Calculated properties

Within transition-state theory on ωB97M-V//PBE0-D3(BJ), the gas-phase reaction SiMe(OMe)3 → SiHMe(OMe)2 + HCHO (remark: not checked against measurements) is found to have a base-10 logarithm of the high-pressure limiting rate constant (in s⁻¹) at 200 °C of -21.4, a base-10 logarithm of the high-pressure limiting rate constant (in s⁻¹) at 300 °C of -15.4 and a base-10 logarithm of the high-pressure limiting rate constant (in s⁻¹) at 400 °C of -11.2. the gas-phase reaction AlEtCl2 → AlHCl2 + C2H4 was studied in transition-state theory on r2SCAN-D4//PBE0-D3(BJ) (remark: not checked against measurements), where its base-10 logarithm of the high-pressure limiting rate constant (in s⁻¹) at 200 °C equals -3.1, its base-10 logarithm of the high-pressure limiting rate constant (in s⁻¹) at 300 °C equals -0.4 and its base-10 logarithm of the high-pressure limiting rate constant (in s⁻¹) at 400 °C equals 1.6. Within transition-state theory on ωB97M(2)//PBE0-D3(BJ), the gas-phase reaction In(OtBu)3 → In(OH)(OtBu)2 + Me2C=CH2 (remark: not checked against measurements) is found to have a base-10 logarithm of the high-pressure limiting rate constant (in s⁻¹) at 200 °C of -12.9, a base-10 logarithm of the high-pressure limiting rate constant (in s⁻¹) at 300 °C of -8.0 and a base-10 logarithm of the high-pressure limiting rate constant (in s⁻¹) at 400 °C of -4.6. Within transition-state theory on PBE0-D3(BJ), the gas-phase reaction TaCl4(OiPr) → TaHCl4 + Me2CO (remark: not checked against measurements; the saddle lies below the separated products; a structure keeps a stray imaginary mode) is found to have a base-10 logarithm of the high-pressure limiting rate constant (in s⁻¹) at 200 °C of -5.5, a base-10 logarithm of the high-pressure limiting rate constant (in s⁻¹) at 300 °C of -2.2 and a base-10 logarithm of the high-pressure limiting rate constant (in s⁻¹) at 400 °C of 0.1. Within transition-state theory on ωB97M(2)//PBE0-D3(BJ), the gas-phase reaction Mg(nPr)2 → MgH(nPr) + propene (remark: not checked against measurements) is found to have a base-10 logarithm of the high-pressure limiting rate constant (in s⁻¹) at 200 °C of -2.0, a base-10 logarithm of the high-pressure limiting rate constant (in s⁻¹) at 300 °C of 0.7 and a base-10 logarithm of the high-pressure limiting rate constant (in s⁻¹) at 400 °C of 2.6. Within transition-state theory on CCSD(T)//PBE0-D3(BJ), the gas-phase reaction BiH2(tBu) → BiH + isobutane (remark: not checked against measurements; the products need a change of spin) is found to have a base-10 logarithm of the high-pressure limiting rate constant (in s⁻¹) at 200 °C of -2.6, a base-10 logarithm of the high-pressure limiting rate constant (in s⁻¹) at 300 °C of 0.2 and a base-10 logarithm of the high-pressure limiting rate constant (in s⁻¹) at 400 °C of 2.2. Within transition-state theory on PBE0-D3(BJ), the gas-phase reaction Zn(iPr)Cl → ZnHCl + propene (remark: not checked against measurements) is found to have a base-10 logarithm of the high-pressure limiting rate constant (in s⁻¹) at 200 °C of -10.4, a base-10 logarithm of the high-pressure limiting rate constant (in s⁻¹) at 300 °C of -6.2 and a base-10 logarithm of the high-pressure limiting rate constant (in s⁻¹) at 400 °C of -3.2. Within transition-state theory on CCSD(T)//PBE0-D3(BJ), the gas-phase reaction TiH(NMe2)3 → Ti(NMe2)2 + HNMe2 (remark: not checked against measurements; the saddle lies below the separated products; the products need a change of spin) is found to have a base-10 logarithm of the high-pressure limiting rate constant (in s⁻¹) at 200 °C of -10.8, a base-10 logarithm of the high-pressure limiting rate constant (in s⁻¹) at 300 °C of -5.6 and a base-10 logarithm of the high-pressure limiting rate constant (in s⁻¹) at 400 °C of -2.3. Within transition-state theory on CCSD(T)//PBE0-D3(BJ), the gas-phase reaction SnCl3(NMe2) → SnHCl3 + MeN=CH2 (remark: not checked against measurements) is found to have a base-10 logarithm of the high-pressure limiting rate constant (in s⁻¹) at 200 °C of -14.6, a base-10 logarithm of the high-pressure limiting rate constant (in s⁻¹) at 300 °C of -9.7 and a base-10 logarithm of the high-pressure limiting rate constant (in s⁻¹) at 400 °C of -6.3. Within transition-state theory on ωB97M(2)//PBE0-D3(BJ), the gas-phase reaction Mg(tBu)2 → MgH(tBu) + Me2C=CH2 (remark: not checked against measurements) is found to have a base-10 logarithm of the high-pressure limiting rate constant (in s⁻¹) at 200 °C of -2.2, a base-10 logarithm of the high-pressure limiting rate constant (in s⁻¹) at 300 °C of 0.7 and a base-10 logarithm of the high-pressure limiting rate constant (in s⁻¹) at 400 °C of 2.7. Within transition-state theory on r2SCAN-D4//PBE0-D3(BJ), the gas-phase reaction SnH3(iBu) → SnH4 + Me2C=CH2 (remark: not checked against measurements) is found to have a base-10 logarithm of the high-pressure limiting rate constant (in s⁻¹) at 200 °C of -19.3, a base-10 logarithm of the high-pressure limiting rate constant (in s⁻¹) at 300 °C of -13.6 and a base-10 logarithm of the high-pressure limiting rate constant (in s⁻¹) at 400 °C of -9.6. the gas-phase reaction Mo(NtBu)2(OtBu)2 → Mo(NtBu)2(OH)(OtBu) + Me2C=CH2 was studied in transition-state theory on ωB97M-V (remark: not checked against measurements), where its base-10 logarithm of the high-pressure limiting rate constant (in s⁻¹) at 200 °C equals -11.3, its base-10 logarithm of the high-pressure limiting rate constant (in s⁻¹) at 300 °C equals -6.8 and its base-10 logarithm of the high-pressure limiting rate constant (in s⁻¹) at 400 °C equals -3.7. the gas-phase reaction BiH2(iPr) → BiH3 + propene was studied in transition-state theory on ωB97M(2)//ωB97M-V (remark: not checked against measurements), where its base-10 logarithm of the high-pressure limiting rate constant (in s⁻¹) at 200 °C equals -11.5, its base-10 logarithm of the high-pressure limiting rate constant (in s⁻¹) at 300 °C equals -7.1 and its base-10 logarithm of the high-pressure limiting rate constant (in s⁻¹) at 400 °C equals -4.0. the gas-phase reaction Y(NHMe)3 → YH(NHMe)2 + HN=CH2 was studied in transition-state theory on CCSD(T)//PBE0-D3(BJ) (remark: not checked against measurements; the saddle lies below the separated products), where its base-10 logarithm of the high-pressure limiting rate constant (in s⁻¹) at 200 °C equals -4.1, its base-10 logarithm of the high-pressure limiting rate constant (in s⁻¹) at 300 °C equals -0.2 and its base-10 logarithm of the high-pressure limiting rate constant (in s⁻¹) at 400 °C equals 2.5. the gas-phase reaction Be(OEt)2 → Be(OH)(OEt) + C2H4 was studied in transition-state theory on PBE0-D3(BJ) (remark: not checked against measurements), where its base-10 logarithm of the high-pressure limiting rate constant (in s⁻¹) at 200 °C equals -16.1, its base-10 logarithm of the high-pressure limiting rate constant (in s⁻¹) at 300 °C equals -10.9 and its base-10 logarithm of the high-pressure limiting rate constant (in s⁻¹) at 400 °C equals -7.2. Within transition-state theory on r2SCAN-D4//PBE0-D3(BJ), the gas-phase reaction P(NEtMe)3 → P(NHMe)(NEtMe)2 + C2H4 (remark: not checked against measurements) is found to have a base-10 logarithm of the high-pressure limiting rate constant (in s⁻¹) at 200 °C of -16.3, a base-10 logarithm of the high-pressure limiting rate constant (in s⁻¹) at 300 °C of -11.2 and a base-10 logarithm of the high-pressure limiting rate constant (in s⁻¹) at 400 °C of -7.5.